* Bi3InTa4O16 (P1, no. 1), electron carriers: r2SCAN with spin–orbit coupling Seebeck coefficient at 300 K (doping 1e+18 per cm³) -637 μV/K, Seebeck coefficient at 300 K (doping 1e+19 per cm³) -439 μV/K, Seebeck coefficient at 300 K (doping 1e+20 per cm³) -244 μV/K, Seebeck coefficient at 300 K (doping 1e+21 per cm³) -74 μV/K
* TlCl2 (I41/a, no. 88), holes: r2SCAN with spin–orbit coupling (remark: The holes are so heavy that they may hop rather than move in bands, which the calculation assumes) Seebeck coefficient at 300 K (doping 1e+18 per cm³) 731 μV/K, Seebeck coefficient at 300 K (doping 1e+19 per cm³) 532 μV/K, Seebeck coefficient at 300 K (doping 1e+20 per cm³) 334 μV/K, Seebeck coefficient at 300 K (doping 1e+21 per cm³) 134 μV/K
* ordered Cd0.75Zn0.25S (P-43m, no. 215), electron carriers: r2SCAN with spin–orbit coupling Seebeck coefficient at 300 K (doping 1e+18 per cm³) -266 μV/K, Seebeck coefficient at 300 K (doping 1e+19 per cm³) -102 μV/K, Seebeck coefficient at 300 K (doping 1e+20 per cm³) -27 μV/K
* BiGa3(BO3)4 (R32, no. 155), holes: HSE06 with spin–orbit coupling Seebeck coefficient at 300 K (doping 1e+18 per cm³) 621 μV/K, Seebeck coefficient at 300 K (doping 1e+19 per cm³) 424 μV/K, Seebeck coefficient at 300 K (doping 1e+20 per cm³) 233 μV/K, Seebeck coefficient at 300 K (doping 1e+21 per cm³) 84 μV/K
* ScF3 (P6/mmm, no. 191), electron carriers: HSE06 with spin–orbit coupling Seebeck coefficient at 300 K (doping 1e+18 per cm³) -696 μV/K, Seebeck coefficient at 300 K (doping 1e+19 per cm³) -498 μV/K, Seebeck coefficient at 300 K (doping 1e+20 per cm³) -303 μV/K, Seebeck coefficient at 300 K (doping 1e+21 per cm³) -120 μV/K
* cubic double perovskite Rb2KBiF6, electron carriers: HSE06 with spin–orbit coupling (remark: The electrons are so heavy that they may hop rather than move in bands, which the calculation assumes) Seebeck coefficient at 300 K (doping 1e+18 per cm³) -775 μV/K, Seebeck coefficient at 300 K (doping 1e+19 per cm³) -576 μV/K, Seebeck coefficient at 300 K (doping 1e+20 per cm³) -378 μV/K, Seebeck coefficient at 300 K (doping 1e+21 per cm³) -176 μV/K
* Zn2GeSiN4 (P21, no. 4), electron carriers: HSE06 with spin–orbit coupling Seebeck coefficient at 300 K (doping 1e+18 per cm³) -332 μV/K, Seebeck coefficient at 300 K (doping 1e+19 per cm³) -151 μV/K, Seebeck coefficient at 300 K (doping 1e+20 per cm³) -41 μV/K
* Sr2AgCuSe2F2 (P-4m2, no. 115), holes: HSE06 with spin–orbit coupling Seebeck coefficient at 300 K (doping 1e+18 per cm³) 539 μV/K, Seebeck coefficient at 300 K (doping 1e+19 per cm³) 343 μV/K, Seebeck coefficient at 300 K (doping 1e+20 per cm³) 162 μV/K, Seebeck coefficient at 300 K (doping 1e+21 per cm³) 63 μV/K
* half-Heusler HfIrSb (F-43m), holes: r2SCAN with spin–orbit coupling Seebeck coefficient at 300 K (doping 1e+18 per cm³) 489 μV/K, Seebeck coefficient at 300 K (doping 1e+19 per cm³) 294 μV/K, Seebeck coefficient at 300 K (doping 1e+20 per cm³) 125 μV/K, Seebeck coefficient at 300 K (doping 1e+21 per cm³) 43 μV/K
* cubic perovskite PrAlO3, electron carriers: DFT-HSE06 Seebeck coefficient at 300 K (doping 1e+18 per cm³) -436 μV/K, Seebeck coefficient at 300 K (doping 1e+19 per cm³) -242 μV/K, Seebeck coefficient at 300 K (doping 1e+20 per cm³) -85 μV/K
* Ba3Ge6O12N2 (P-3, no. 147), electron carriers: r2SCAN with spin–orbit coupling Seebeck coefficient at 300 K (doping 1e+18 per cm³) -380 μV/K, Seebeck coefficient at 300 K (doping 1e+19 per cm³) -192 μV/K, Seebeck coefficient at 300 K (doping 1e+20 per cm³) -58 μV/K
* Hf2TiO6 (P42/mnm), holes: HSE06 with spin–orbit coupling Seebeck coefficient at 300 K (doping 1e+18 per cm³) 580 μV/K, Seebeck coefficient at 300 K (doping 1e+19 per cm³) 382 μV/K, Seebeck coefficient at 300 K (doping 1e+20 per cm³) 194 μV/K, Seebeck coefficient at 300 K (doping 1e+21 per cm³) 54 μV/K
* ordered In0.5Al0.5N (Pmc21, no. 26), electron carriers: HSE06 with spin–orbit coupling Seebeck coefficient at 300 K (doping 1e+18 per cm³) -300 μV/K, Seebeck coefficient at 300 K (doping 1e+19 per cm³) -126 μV/K, Seebeck coefficient at 300 K (doping 1e+20 per cm³) -33 μV/K
* Zn2SnTe4 (P-42m), holes: HSE06 with spin–orbit coupling Seebeck coefficient at 300 K (doping 1e+18 per cm³) 331 μV/K, Seebeck coefficient at 300 K (doping 1e+19 per cm³) 182 μV/K, Seebeck coefficient at 300 K (doping 1e+20 per cm³) 94 μV/K, Seebeck coefficient at 300 K (doping 1e+21 per cm³) 38 μV/K
* Cu2ZnSiSe4 (I-42m), electrons: HSE06 with spin–orbit coupling Seebeck coefficient at 300 K (doping 1e+18 per cm³) -253 μV/K, Seebeck coefficient at 300 K (doping 1e+19 per cm³) -95 μV/K, Seebeck coefficient at 300 K (doping 1e+20 per cm³) -45 μV/K
* YAgSn (P63mc, no. 186), electron carriers: r2SCAN with spin–orbit coupling (remark: The undoped crystal's own electrons and holes change the coefficient by 10 μV/K or more up to 10²¹ per cm³ at 300 K, up to 10²¹ at 600 K and up to 10²¹ at 900 K, and the second set's often at heavier doping and lower temperature too. Those values hang on the overlap, and on giving electrons and holes the same relaxation time. r2SCAN can close a real gap. HSE06 gives these bands no gap) Seebeck coefficient at 300 K (doping 1e+18 per cm³) -15 μV/K, Seebeck coefficient at 300 K (doping 1e+19 per cm³) -15 μV/K, Seebeck coefficient at 300 K (doping 1e+20 per cm³) -15 μV/K, Seebeck coefficient at 300 K (doping 1e+21 per cm³) -15 μV/K
* Cu3VSe4 (P-43m), holes: HSE06 with spin–orbit coupling Seebeck coefficient at 300 K (doping 1e+18 per cm³) 525 μV/K, Seebeck coefficient at 300 K (doping 1e+19 per cm³) 330 μV/K, Seebeck coefficient at 300 K (doping 1e+20 per cm³) 160 μV/K, Seebeck coefficient at 300 K (doping 1e+21 per cm³) 62 μV/K
* AgInP2Se6 (P-31c, no. 163), electron carriers: HSE06 with spin–orbit coupling Seebeck coefficient at 300 K (doping 1e+18 per cm³) -298 μV/K, Seebeck coefficient at 300 K (doping 1e+19 per cm³) -123 μV/K, Seebeck coefficient at 300 K (doping 1e+20 per cm³) -35 μV/K
* Ta3Ga2 (P4/mbm), holes: HSE06 with spin–orbit coupling Seebeck coefficient at 300 K (doping 1e+18 per cm³) 8 μV/K, Seebeck coefficient at 300 K (doping 1e+19 per cm³) 8 μV/K, Seebeck coefficient at 300 K (doping 1e+20 per cm³) 8 μV/K, Seebeck coefficient at 300 K (doping 1e+21 per cm³) 7 μV/K
* TeOF2 (P21, no. 4), electron carriers: r2SCAN with spin–orbit coupling Seebeck coefficient at 300 K (doping 1e+18 per cm³) -604 μV/K, Seebeck coefficient at 300 K (doping 1e+19 per cm³) -406 μV/K, Seebeck coefficient at 300 K (doping 1e+20 per cm³) -214 μV/K, Seebeck coefficient at 300 K (doping 1e+21 per cm³) -69 μV/K
* KSb(PO4)2 (R-3, no. 148), electron carriers: r2SCAN with spin–orbit coupling Seebeck coefficient at 300 K (doping 1e+18 per cm³) -490 μV/K, Seebeck coefficient at 300 K (doping 1e+19 per cm³) -295 μV/K, Seebeck coefficient at 300 K (doping 1e+20 per cm³) -124 μV/K, Seebeck coefficient at 300 K (doping 1e+21 per cm³) -26 μV/K
* type-II clathrate Ge, electron carriers: r2SCAN with spin–orbit coupling (remark: The undoped crystal's own electrons and holes change the coefficient by 10 μV/K or more up to 10¹⁸ per cm³ at 900 K, and the second set's often at heavier doping and lower temperature too. Those values hang on the gap, and on giving electrons and holes the same relaxation time. r2SCAN usually makes a gap too narrow. In the DFT code and without spin-orbit coupling, HSE06 gives these bands a gap of 1.43 eV) Seebeck coefficient at 300 K (doping 1e+18 per cm³) -399 μV/K, Seebeck coefficient at 300 K (doping 1e+19 per cm³) -209 μV/K, Seebeck coefficient at 300 K (doping 1e+20 per cm³) -67 μV/K
* NaInSe2 (R-3m, no. 166), holes: HSE06 with spin–orbit coupling Seebeck coefficient at 300 K (doping 1e+18 per cm³) 660 μV/K, Seebeck coefficient at 300 K (doping 1e+19 per cm³) 463 μV/K, Seebeck coefficient at 300 K (doping 1e+20 per cm³) 273 μV/K, Seebeck coefficient at 300 K (doping 1e+21 per cm³) 97 μV/K
* ErBi2O4I (P4/mmm, no. 123), electron carriers: DFT-HSE06 Seebeck coefficient at 300 K (doping 1e+18 per cm³) -314 μV/K, Seebeck coefficient at 300 K (doping 1e+19 per cm³) -136 μV/K, Seebeck coefficient at 300 K (doping 1e+20 per cm³) -36 μV/K
* Ge2Sb2Se5 (P-3m1), electrons: r2SCAN with spin–orbit coupling (remark: The undoped crystal's own electrons and holes change the coefficient by 10 μV/K or more up to 10²⁰ per cm³ at 300 K, up to 10²⁰ at 600 K and up to 10²¹ at 900 K, and the second set's often at heavier doping and lower temperature too. Those values hang on the overlap, and on giving electrons and holes the same relaxation time. r2SCAN can close a real gap. HSE06 gives these bands no gap) Seebeck coefficient at 300 K (doping 1e+18 per cm³) -4 μV/K, Seebeck coefficient at 300 K (doping 1e+19 per cm³) -10 μV/K, Seebeck coefficient at 300 K (doping 1e+20 per cm³) -55 μV/K, Seebeck coefficient at 300 K (doping 1e+21 per cm³) -34 μV/K
* BaZnO2 (Cmcm, no. 63), holes: r2SCAN with spin–orbit coupling Seebeck coefficient at 300 K (doping 1e+18 per cm³) 673 μV/K, Seebeck coefficient at 300 K (doping 1e+19 per cm³) 475 μV/K, Seebeck coefficient at 300 K (doping 1e+20 per cm³) 277 μV/K, Seebeck coefficient at 300 K (doping 1e+21 per cm³) 88 μV/K
* Ge2P2S6 (Pc, no. 7), holes: r2SCAN with spin–orbit coupling Seebeck coefficient at 300 K (doping 1e+18 per cm³) 590 μV/K, Seebeck coefficient at 300 K (doping 1e+19 per cm³) 393 μV/K, Seebeck coefficient at 300 K (doping 1e+20 per cm³) 211 μV/K, Seebeck coefficient at 300 K (doping 1e+21 per cm³) 88 μV/K
* Zn3InAlSe6 (R3), holes: r2SCAN with spin–orbit coupling Seebeck coefficient at 300 K (doping 1e+18 per cm³) 491 μV/K, Seebeck coefficient at 300 K (doping 1e+19 per cm³) 297 μV/K, Seebeck coefficient at 300 K (doping 1e+20 per cm³) 130 μV/K, Seebeck coefficient at 300 K (doping 1e+21 per cm³) 45 μV/K
* bixbyite In2O3 (Ia-3, no. 206), holes: HSE06 with spin–orbit coupling (remark: The holes are so heavy that they may hop rather than move in bands, which the calculation assumes) Seebeck coefficient at 300 K (doping 1e+18 per cm³) 804 μV/K, Seebeck coefficient at 300 K (doping 1e+19 per cm³) 606 μV/K, Seebeck coefficient at 300 K (doping 1e+20 per cm³) 408 μV/K, Seebeck coefficient at 300 K (doping 1e+21 per cm³) 210 μV/K
* Na3AgS2 (Ibam, no. 72), holes: HSE06 with spin–orbit coupling Seebeck coefficient at 300 K (doping 1e+18 per cm³) 626 μV/K, Seebeck coefficient at 300 K (doping 1e+19 per cm³) 429 μV/K, Seebeck coefficient at 300 K (doping 1e+20 per cm³) 238 μV/K, Seebeck coefficient at 300 K (doping 1e+21 per cm³) 86 μV/K
* dehydroxylated pyrophyllite (Al2Si4O11) (P-1), electrons: r2SCAN with spin–orbit coupling Seebeck coefficient at 300 K (doping 1e+18 per cm³) -406 μV/K, Seebeck coefficient at 300 K (doping 1e+19 per cm³) -215 μV/K, Seebeck coefficient at 300 K (doping 1e+20 per cm³) -69 μV/K
* Mg2Ta2O7 (P-1), holes: r2SCAN with spin–orbit coupling Seebeck coefficient at 300 K (doping 1e+18 per cm³) 702 μV/K, Seebeck coefficient at 300 K (doping 1e+19 per cm³) 504 μV/K, Seebeck coefficient at 300 K (doping 1e+20 per cm³) 308 μV/K, Seebeck coefficient at 300 K (doping 1e+21 per cm³) 130 μV/K